Simulation summary

At the PBEsol level, Sc3InAl2N6 in P3m1 shows a min. optical phonon freq. at Γ (imag. as negative) of 92.50 1/cm, an orientationally averaged electronic relative permittivity εr,∞ of 9.111, an average lattice thermal conductivity at room temperature of 8.921 W/(m K), a κL (⊥ c, 300 K) of 10.01 W/(m K), an isotopically pure lattice thermal conductivity κ_pure at room temperature, averaged over x, y and z of 8.928 W/(m K) and a long-wavelength index of refraction (isotropic average) of 3.018.

At the PBEsol level, PtRhLaCa in Amm2 (in the unit cell of CaLaRhNi) shows a min. optical phonon freq. at Γ (imag. as negative) of 72.56 1/cm.